{"compound": "Cu6MgO8", "space_group": "No. 225", "system": "neutral Mg_Cu center, 30-atom cell, from the pure elements", "method": "GGA-PBEsol", "E_f [eV]": -3.09}